First-principles data

When La replacing Hf in the Ti3AlC(001)/m-HfO2(001)/Ti3AlC(001) MIM stack (2.8 Å from the outermost electrode plane at interface 1, site bonded to 6 O, 7.5×10¹³ cm⁻²) is calculated with r2SCAN (remark: one site in one model; only its sign was checked against measurements), the shift of the electron barrier (positive if the effective work function rises) is 0.14 eV.
We ran PBEsol on interstitial O in a stack of amorphous HfO2 and amorphous SiO2 between TiN(001) electrodes with 1.7 more O per nm² (2.0 Å from the electrode's outer plane at interface 1 (with the amorphous HfO2), 8.6×10¹³ per cm²) (remark: one site in one model; the defect moves or rebonds away from this site; includes a wider rearrangement of the stack; only its sign was checked against measurements) and found that its shift of the electron barrier (positive if the effective work function rises) is 0.34 eV.